DFT results

When a Ga atom (bonded to 4 O at 1.81 to 1.90 Å) in amorphous InGaZnO4 (defect-free, quenched sample 3) is calculated with HSE06 on r2SCAN geometries (remark: such values missed their lab check; a learned potential made the glass), the nuclear quadrupole coupling constant C_Q of ⁷¹Ga is 10.8 MHz.